{"formula": "SrZrF₆ (strontium hexafluorozirconate)", "sg": "P4₂/m", "xc": "r²SCAN", "formation energy [eV per atom]": -4.1}
{"formula": "Ba2AuSb", "sg": "Fm-3m", "xc": "r2SCAN+rVV10", "computed band gap [eV]": 0.9}